Computed values

crystal & space group & theory & result \\
\hline
LiNb2Se4 & P-3m1 & r2SCAN+D4 & decomposition energy ΔEd (compound minus competing phases) 21 meV/atom; D(EF) 0.48 per eV per atom \\
Ba2ZrTiO6 & P4mm & HSE06 & decomposition energy ΔEd (compound minus competing phases) -1 meV/atom \\
MgTi4C2S & P-6m2 & r2SCAN & decomposition energy ΔEd (compound minus competing phases) 34 meV/atom; D(EF) 0.45 per eV per atom \\
NaGaBr3 & R-3 & r2SCAN & decomposition energy ΔEd (compound minus competing phases) 31 meV/atom \\
fergusonite lanthanum niobate & C2/c & r2SCAN & decomposition energy ΔEd (compound minus competing phases) -84 meV/atom \\
CaAg10P2 & I4/mmm & r2SCAN & decomposition energy ΔEd (compound minus competing phases) 41 meV/atom; D(EF) 0.27 per eV per atom \\
In(NO2)Cl2 & Cmcm & rev-vdW-DF2 & decomposition energy ΔEd (compound minus competing phases) 104 meV/atom \\
BaCrTe2 & Cmcm & r2SCAN+rVV10 & decomposition energy ΔEd (compound minus competing phases) 112 meV/atom \\
Ga2Se5 & P21 & r2SCAN+D4 & decomposition energy ΔEd (compound minus competing phases) 37 meV/atom \\
PbGeBr2Cl2 & P1 & rev-vdW-DF2 & decomposition energy ΔEd (compound minus competing phases) 36 meV/atom \\
GaPN2 & Pc & HSE06 & decomposition energy ΔEd (compound minus competing phases) 105 meV/atom \\
Ru4Al2SiB2 & P4/mmm & r2SCAN & decomposition energy ΔEd (compound minus competing phases) 77 meV/atom; D(EF) 0.21 per eV per atom \\
Ba2BiScO5 & I4mm & r2SCAN+rVV10 & decomposition energy ΔEd (compound minus competing phases) 27 meV/atom \\
Ta3Ru4Rh2B6 & P1 & r2SCAN & decomposition energy ΔEd (compound minus competing phases) 11 meV/atom; D(EF) 0.51 per eV per atom \\
Ba(OH)Cl (barium hydroxychloride) & P63mc & r2SCAN+rVV10 & decomposition energy ΔEd (compound minus competing phases) 34 meV/atom \\
BaTh2Pd3P3 & P-6m2 & r2SCAN & decomposition energy ΔEd (compound minus competing phases) -15 meV/atom \\
BaPd2Zn2 & I4/mmm & r2SCAN & decomposition energy ΔEd (compound minus competing phases) 58 meV/atom; D(EF) 0.34 per eV per atom \\
AuInSnTe4 & I-4 & r2SCAN+rVV10 & decomposition energy ΔEd (compound minus competing phases) 37 meV/atom \\
β-silver bismuth selenide & - & r2SCAN & decomposition energy ΔEd (compound minus competing phases) -2 meV/atom \\
β-LiAsSe2 & - & HSE06 & decomposition energy ΔEd (compound minus competing phases) 8 meV/atom \\
K3Na3(NO2)Br5 & P1 & r2SCAN & decomposition energy ΔEd (compound minus competing phases) 39 meV/atom \\
TcSn2 & I4/m & r2SCAN & decomposition energy ΔEd (compound minus competing phases) 6 meV/atom; D(EF) 0.40 per eV per atom \\
Li2GeTe2 & P-3m1 & r2SCAN+rVV10 & decomposition energy ΔEd (compound minus competing phases) 75 meV/atom \\
TiWMoC3 & R3m & r2SCAN & decomposition energy ΔEd (compound minus competing phases) 17 meV/atom; D(EF) 0.10 per eV per atom \\
Ba5Tl2In3Pb & P-6m2 & r2SCAN & decomposition energy ΔEd (compound minus competing phases) 34 meV/atom; D(EF) 0.33 per eV per atom \\
Ac2Hg2InGa5 & P-4m2 & r2SCAN & decomposition energy ΔEd (compound minus competing phases) 8 meV/atom; D(EF) 0.15 per eV per atom \\
Na2TiO3 & C2/c & r2SCAN+rVV10 & decomposition energy ΔEd (compound minus competing phases) 34 meV/atom \\
Li2MgSiS4 & Pnma & r2SCAN & decomposition energy ΔEd (compound minus competing phases) 26 meV/atom \\
αII-vanadyl phosphate & - & r2SCAN+rVV10 & decomposition energy ΔEd (compound minus competing phases) 21 meV/atom \\
LiAl2B4 & Immm & r2SCAN & decomposition energy ΔEd (compound minus competing phases) 4 meV/atom; D(EF) 0.12 per eV per atom \\
Nb4C3S & P3m1 & r2SCAN & decomposition energy ΔEd (compound minus competing phases) 36 meV/atom; D(EF) 0.38 per eV per atom \\
Sb2O2ICl & C2/m & r2SCAN & decomposition energy ΔEd (compound minus competing phases) 29 meV/atom \\